Computed values

At the r²SCAN level, the PdH/4H-SiC(0001̄) interface shows an interface energy per unit area of 0.27 J/m².
At the r²SCAN level, the ZrNi₂Ga/In₂AsP(110) interface shows an interface energy per unit area of 0.16 J/m².
According to r²SCAN, Zr2Ni on AlN(000-1) has an interface energy per unit area of 1.44 J/m².
At the r²SCAN level, the TiP/Si(111) interface shows an interface energy per unit area of 1.47 J/m².
At the r²SCAN level, the BeAu/Si(111) interface shows an interface energy per unit area of 0.67 J/m².
At the r²SCAN level, the LaCu₂/Si(111) interface shows an interface energy per unit area of -0.32 J/m².
At the r²SCAN level, the Ca/GaAs(001) interface shows an interface energy per unit area of -3.76 J/m².
At the r²SCAN level, the ScSi/3C-SiC(110) interface shows an interface energy per unit area of 2.09 J/m².
According to r²SCAN, the Nb₆C₅/InGaP₂(001) interface has an interface energy per unit area of 0.67 J/m².
At the r²SCAN level, the YGa₆/Ge(110) interface shows an interface energy per unit area of 0.26 J/m².
At the r²SCAN level, the Ta₂C/Ge(001) interface shows an interface energy per unit area of 1.36 J/m².
At the r²SCAN level, the Zr₅Si₃/GaN(0001̄) interface shows an interface energy per unit area of 0.17 J/m².